Calculated properties

1. silanol-terminated SiO2(101) in the α-cristobalite structure, αOH = 4.9 OH/nm² (single silanols only), reaction O-GaMe2* + O3 → O-GaMe(OOOMe)* (oxidant's insertion; following O-H* + GaMe3 → O-GaMe2* + CH4; the grafted Ga is bonded to one O and one OH of the surface), surface cell area 1.63 nm²: r²SCAN+rVV10 length of the new Ga-O bond in the product 1.85 Å, length of the new C-O bond in the product 1.42 Å
2. hydroxylated monoclinic HfO2(-111) surface (2.3 terminal OH/nm², 2.3 bridging OH/nm²), surface O atom (bonded to 2 Hf, and to C of the adsorbate; 0.9 Å below the adsorbate-free surface's top heavy atom) beside intact adsorbed CH2, at a coverage of 0.76/nm²: PBEsol ΔSCF on r²SCAN+rVV10 geometries (remark: its lab check passed, but had no case like this; at best metastable, as a reacted form is lower; a bond of the surface opens) core-level O 1s binding energy (from the vacuum level of the adsorbate-free surface, calibrated to one measured line) 536.55 eV, core-level O 1s binding-energy shift (relative to the substrate's own line) 1.20 eV